DFT results

compound; space group; system; theory; remark; result
Ni(111) with adsorbed SiC(CH₃)(NCH₃)₂; -; -; optB88-vdW//rev-vdW-DF2; "the same calculation in rev-vdW-DF2 missed its lab check; some starts fell apart, so it may be short-lived"; ΔE_form (ref. CH₄(g), NH₃(g), SiH₄(g), H₂(g)) 3.92 eV
adlayer of Cp on Si/Ti-terminated C54-TiSi2(131) (axes a < b < c); -; slab area 1.84 × 10⁻¹⁴ cm² per cell; RPBE//rev-vdW-DF2; "not checked against measurements; a forced packing, past saturation"; average formation energy per adsorbate at a coverage of 5.4 nm⁻², relative to gas-phase CH₄ and H₂ 7.60 eV
bare (001)-oriented monoclinic WO₃ surface; -; ordered monolayer of the phosphonic acid C6H2F5O3P (R-PO(OH)2 → RPO3H* + H*, R = pentafluorophenyl, H* on a surface anion); r2SCAN+rVV10 on rev-vdW-DF2 geometries; "this kind of calculation missed its lab check; at one density or more, protons moved, so the layer isn't quite the equation's product"; energetically most favourable coverage on a per-molecule basis, of 1.84 and 3.69 3.69 molecules/nm²
α-cristobalite SiO₂(101) surface with 4.9 single silanols/nm²; -; etch step (*NH)Si(CH3)3 + H2O(g) → *NH2 + Si(CH3)3(OH)(g) (H2O breaking the last Si-N back bond), simulation box with 1.63 nm² in-plane area; r2SCAN+rVV10; "this method missed its lab check on barriers; a lower path may exist"; "energy barrier from the adsorbed reactants to the transition state 1.22 eV; relative TS energy (separated reactants = 0) 0.48 eV; backward barrier from the surface-bound products 1.09 eV"
O interstitial near the amorphous HfO₂/monolayer MoS₂ interface; -; 0.1 Å into the monolayer MoS2 from interface 2, bonded to 3 Hf at charge +2, bonded to 3 Hf at charge -2; HSE06+D3(BJ); "one site in one model; includes a wider rearrangement of the stack; the defect moves or rebonds away from this site; its depth differs with its charge; this method missed its lab check; includes rebonding"; mass-weighted displacement ΔQ between charge states 0 and -2 25.4 amu^½ Å
amorphous Si:H at 10 at.% H concentration (cell composition H₁₂Si₁₀₈); -; reaction Si-H + H2S → Si-SH + H2 of one molecule with one Si-H bond, low-product site with a 1.5 Å Si–H bond, target Si bound to 1 H and 3 Si, leaving H bound to 1 Si; r2SCAN+rVV10; "not checked against measurements; a learned potential made the glass; other bonds change too; some cells of the glass have a lower form"; reactant complex energy with respect to the isolated molecule and the empty glass -0.33 eV
amorphous In-Ga-Zn-O (In:Ga:Zn = 2:1:1); -; "Zn atom (bonded to 4 O; 3.38 Å from the defect) at interstitial H (charge -1; as a hydroxyl; nearest metals Zn at 2.6 Å, In at 2.7 Å, In at 3.0 Å, In at 3.1 Å and In at 3.1 Å)"; HSE06 on r2SCAN geometries; "such values missed their lab check; a learned potential made the glass; metals trap two of the electrons, and in HSE06 such forms are almost never as stable as charge +1; includes a lasting rearrangement of the glass"; C_Q(⁶⁷Zn) -15.8 MHz
MgO; Fm-3m; B on Mg's site next to Ti on Mg's site, charge +1, spin 1, about C1 symmetry, nucleus: O with 1 B at 1.39 Å, 3 Mg at 2.11 to 2.26 Å and 1 Ti at 2.25 Å, 2.25 Å from the atom with the most spin; r2SCAN on HSE06 geometries; -; "¹⁷O NQCC -3.73 MHz; Voronoi atomic spin population ρ 0.055 electrons"
beta-Ga₂O₃ (C2/m) containing 1.6×10²¹ tantalum atoms per cubic centimeter in place of 4.17% of its gallium atoms; -; charge-neutral periodic doping, site bonded to 6 oxygen atoms, cell fixed to the undoped r2SCAN lattice, dopant site symmetry m, no spin-orbit interaction; HSE06 on r2SCAN geometries; not checked against measurements; "average energy of the spin-majority Ta d-derived level within the conduction band, referenced to the valence-band maximum 6.01 eV; majority-spin conduction-band Ta d level, bottom relative to E_VBM 5.94 eV; E_top(majority-spin Ta d, CB) − E_VBM 6.09 eV; electron filling of the spin-majority Ta d-derived level in the conduction band 0.0 %; Ta contribution to the Ta d level in the conduction band, majority-spin channel 73 %"
In-Zn-O in the amorphous phase (In:Zn at. ratio 5:1); -; O atom (neighbours Zn at 2.07 Å (which has 5 O), In at 2.08 Å (5 O), In at 2.10 Å (6 O), In at 2.20 Å (6 O)), quenched sample no. 1, free of defects, convolved with a 1 eV broadening function, energies calibrated on the observed peak of ZnO; r2SCAN with half a core hole; "not checked against measurements; a learned potential made the glass"; "O K-edge absorption cross section at the 1st of 3 peaks 0.97 Mb; O K-edge absorption cross section at the 2nd of 3 peaks 0.80 Mb; O K-edge XANES peak cross-section (peak 3 of 3) 0.81 Mb"
Re (rhenium); P6₃/mmc, #194; vacancy-assisted Ir migration, replacing rhenium, with a rhenium-site vacancy as its partner; PBEsol on r2SCAN geometries; not checked against measurements; "barrier to long-range 3D migration 2.49 eV; peak energy of the highest impurity–vacancy exchange step, measured from the most strongly bound impurity–vacancy pair 2.49 eV; solute–vacancy binding energy (positive = attractive) 0.05 eV"
the reaction Ru(chd)(CO)2* → Ru(CO)2* + chd* on Al/Ru-terminated RuAl(110); -; chd: 1,3-cyclohexadiene; rev-vdW-DF2; this method puts whole depositions too far uphill; ΔrE for separately adsorbed species 0.00 eV
amorphous In-Ga-Zn-O (In:Ga:Zn = 1:1:2); -; Zn atom (bonded to 5 O at 1.97 to 2.31 Å), quenched sample no. 8, free of defects; r2SCAN with semicore states; "such values missed their lab check; a learned potential made the glass"; C_Q(⁶⁷Zn) -20.2 MHz
monoclinic hafnium oxide; -; Sn substitutional on Hf paired with a Ta substitutional on Hf (Sn_Hf–Ta_Hf), charge +1, atom: Ta with 7 O at 1.94 to 2.23 Å, part of the defect; r2SCAN ΔSCF; "such values missed their lab check, which had only other elements; the frozen core may make Ta's shifts 10 to 20% too large"; "Ta 4f core-level binding energy shift relative to substitutional Ta on the Hf site in charge state +1 -0.10 eV; initial-state contribution to the Ta 4f core-level shift relative to substitutional Ta on the Hf site in charge state +1 -0.11 eV; Ta 4f XPS shift due to final-state effects (referenced to tantalum substituting for hafnium in the +1 charge state) 0.01 eV"
O_i near the SiO₂/Si-strained Si₀.₅Ge₀.₅(001) interface; -; d = 0.9 Å from interface 2 into Si₀.₅Ge₀.₅, q = 0: 2 Si neighbours, q = -2: 2 Si neighbours; HSE06 hybrid DFT; "one site in one model; one charge is only metastable; the defect moves or rebonds away from this site; its depth differs with its charge; this method missed its lab check"; "E(0/-2) − EV, with EV of Si₀.₅Ge₀.₅ 2.30 eV; (0/-2) charge transition level below the CBM of Si₀.₅Ge₀.₅ -1.56 eV; 0/-2 trap level above the valence band edge of amorphous SiO₂ 6.84 eV; (0/-2) charge transition level below the CBM of amorphous SiO₂ 0.63 eV"
fluorinated wurtzite ZnO(101̄0) slab, 11.9 F per nm²; -; Mo atom (bonded to 2 O and 2 Cl, and to O and F of the surface) of intact adsorbed MoO2Cl2, surface coverage 0.75 nm⁻²; r2SCAN ΔSCF on r2SCAN+rVV10 geometries; "its lab check passed, but had no case like this; the surface is metastable, as it has a lower form; partly dissociated, with a bond stretched by over 18%; its calibration, in a metal, may not carry over; at best metastable, as a reacted form is lower; a bond of the surface opens; less sure, as electrons probably drifted into a level that the hole pulls down; functionals disagree widely; less sure for a transition metal in a compound"; Mo 3d5/2 core-level binding energy (CLBE, from the surface's pre-adsorption vacuum level, aligned to one measured peak) 239.16 eV